{"compound": "BaCaHN", "space_group": "P63mc, #186", "system": "+2.4% uniaxial strain along [0001]", "method": "PBEsol", "remark": "doubtful: two programs disagree under PBEsol", "CBM effective mass [m0]": 3.80}
{"compound": "Ga2S2Te", "space_group": "I41md", "system": "-2% biaxial strain in the (110) plane", "method": "PBEsol", "CBM effective mass [m0]": 0.36}
{"compound": "MgSb4Sr4Zn", "space_group": "Cm, #8", "system": "-0.75% biaxial strain in the (001) plane", "method": "r²SCAN", "CBM effective mass [m0]": 0.30}
{"compound": "Cs2Hg2Br2I3Cl", "space_group": "Pm", "system": "-1.6% uniaxial strain along [001]", "method": "HSE06", "remark": "doubtful: it relaxed to a cell whose proportions differ from the given one's by over 8%", "CBM effective mass [m0]": 0.53}
{"compound": "BrHOSr", "space_group": "P63mc, #186", "method": "PBEsol+D3", "CBM effective mass [m0]": 0.34}
{"compound": "C14H4S12", "space_group": "P21", "method": "rev-vdW-DF2", "remark": "doubtful", "CBM effective mass [m0]": 3.17}
{"compound": "Y2ZnSnO6", "space_group": "C2/m", "method": "PBEsol", "CBM effective mass [m0]": 0.42}
{"compound": "GePb4Se5", "space_group": "I4, #79", "method": "PBEsol", "CBM effective mass [m0]": 0.39}
{"compound": "HfS8W2", "space_group": "P-3m1, #164", "method": "AK13", "remark": "doubtful", "CBM effective mass [m0]": 0.77}
{"compound": "Pt3S8Zr", "space_group": "P-3m1, #164", "method": "PBEsol", "remark": "doubtful: the gap is so narrow that the bands may be inverted", "CBM effective mass [m0]": 0.57}
{"compound": "C6H6IP", "space_group": "P21/m, #11", "system": "-1.6% uniaxial strain along [010]", "method": "r2SCAN+D3(BJ)", "CBM effective mass [m0]": 1.25}
{"compound": "AsB6NP4", "space_group": "P3m1, #156", "system": "at 10 GPa", "method": "PBEsol", "remark": "doubtful: the gap is so narrow that the bands may be inverted", "CBM effective mass [m0]": 0.30}
{"compound": "GaNbO6Pb2", "space_group": "Fm-3m, #225", "method": "MS2", "remark": "doubtful", "CBM effective mass [m0]": 0.26}
{"compound": "Mo3Te8W", "space_group": "Imm2, #44", "method": "r2SCAN+rVV10", "remark": "doubtful", "CBM effective mass [m0]": 0.50}
{"compound": "GaInSe6Zn3", "space_group": "R3, #146", "method": "r²SCAN", "CBM effective mass [m0]": 0.16}
{"compound": "rhombohedral In2O3", "system": "-1.5% uniaxial strain along [1-100]", "method": "HSE06", "CBM effective mass [m0]": 0.21, "observed": "unstrained In2O3 (Ia-3): electron mass 0.3 m_e (crystalline)"}